Calculated properties

r2SCAN run on MnGe (space group #194) finished: interband ε_2 at 3 eV = 11, interband ε_2 at 5 eV = 9.1
r2SCAN run on V₇Cr (space group #139) finished: plasma frequency ω_p = 6.04 eV, √⟨v_F²⟩ = 3.48 ×10⁵ m/s, electrical resistivity times electron MFP = 4.99 ×10⁻¹⁶ Ω m², ω_p,min = 5.21 eV, largest intraband plasma frequency = 6.41 eV, product of resistivity and electron mean free path along the most favourable axis = 4.35 ×10⁻¹⁶ Ω m²
r2SCAN+rVV10 run on BaAgAuSb₂ (space group #129) finished: plasma frequency ω_p = 4.03 eV, √⟨v_F²⟩ = 6.88 ×10⁵ m/s, electrical resistivity times electron MFP = 22.6 ×10⁻¹⁶ Ω m², ω_p,min = 2.44 eV, largest intraband plasma frequency = 4.62 eV, product of resistivity and electron mean free path along the most favourable axis = 17.3 ×10⁻¹⁶ Ω m²
r2SCAN run on Pt₂CuSn (space group #59) finished: platinum 5d density of states at the Fermi energy per eV per platinum atom = 0.22, copper 3d density of states at the Fermi energy per eV per copper atom = 0.12, tin 5s density of states at the Fermi energy per eV per tin atom = 0.075, tin 5p density of states at the Fermi energy per eV per tin atom = 0.29
r2SCAN run on YRhAu₂ (space group #123) finished: first-neighbor distance r(Au–Au) = 2.89 Å, nearest-neighbour Y–Rh distance = 2.89 Å
r2SCAN run on BaAu₄In₆ (space group #187) finished: barium 5d density of states at the Fermi energy per eV per barium atom = 0.35, gold 5d density of states at the Fermi energy per eV per gold atom = 0.076, indium 5s density of states at the Fermi energy per eV per indium atom = 0.11, indium 5p density of states at the Fermi energy per eV per indium atom = 0.32
r2SCAN run on Ta₆Cr₅Mn (space group #71) finished: principal component of the electric field gradient at the manganese site = 0.05 ×10²¹ V/m², EFG asymmetry parameter η at the Mn site = 0.24, Mn quadrupolar coupling magnitude = 0.373 MHz, highest zero-field quadrupole resonance frequency of the Mn nuclei = 0.110 MHz
r2SCAN run on BaRuGa2Al (space group P4/mmm) finished: principal component of the electric field gradient at the aluminum site = -6.93 ×10²¹ V/m², EFG asymmetry parameter η at the Al site = 0.00, Al quadrupolar coupling magnitude = 24.6 MHz, highest zero-field quadrupole resonance frequency of the Al nuclei = 7.37 MHz